DFT results

diamond cubic elemental silicon, Sn$_\text{Si}$–Ni$_\text{i}$ center, charge +1, spin 1/2, about Cs symmetry, nucleus: Ni with 5 Si at 2.26 to 2.38 Å and 1 Sn at 2.52 Å, part of the defect and with the most spin
functional: r2SCAN on HSE06 geometries
remark: sensitive to the k-mesh
Voronoi spin population of the atom: 0.166 electrons